Calculated properties

CSr (space group C2/m) by r2SCAN+rVV10 -> plasma energy 3.04 eV, Fermi velocity vF (rms) 4.18 ×10⁵ m/s, ρλ 23.5 ×10⁻¹⁶ Ω m², minimum unscreened plasma frequency 1.25 eV, largest principal plasma frequency 3.96 eV, resistivity–mean free path product along the best axis 14.8 ×10⁻¹⁶ Ω m²
Ac₂MgS₆Sn (space group P2₁/c) by DFT (r2SCAN) -> Ac 6d orbital occupancy per atom 1.7, Ac 5f orbital occupancy per atom 0.5, Ac 5f-band center vs. VBM (occupied states) -3.07 eV, Sn 5s orbital occupancy per atom 1.1, Sn 5s-band center vs. VBM (occupied states) -7.86 eV, Sn 5p orbital occupancy per atom 1.9
P₄TaV (space group Cm) by DFT (r2SCAN) -> R(450 nm) 47 %, R(550 nm) 47 %, R(633 nm) 48 %, R(650 nm) 48 %
NRuZr₃ (space group Cmcm) by DFT (r2SCAN) -> heat of formation -1.1 eV per atom
CuF₆MgSr (space group P3̄1c) by DFT (r2SCAN) -> effective mass of electrons 45.00 m0
GdGe₂Ni (space group Cmcm) by DFT (r2SCAN) -> product of resistivity and electron mean free path along the least favourable axis 26.3 ×10⁻¹⁶ Ω m²
B₂LaNi₅ (space group Immm) by DFT (r2SCAN) -> PDOS(EF) of lanthanum 5d orbitals per eV per atom of La 0.55, PDOS(EF) of lanthanum 4f orbitals per eV per atom of La 0.056, PDOS(EF) of nickel 3d orbitals per eV per atom of Ni 0.35, PDOS(EF) of boron 2p orbitals per eV per atom of B 0.32
CrPTe (space group P2₁3) by r2SCAN shifted to the HSE06 gap -> 589 nm absorption coefficient due to k-conserving transitions 26 per μm, photovoltaic efficiency limit of a 0.5 μm film from direct optical transitions 20.4 %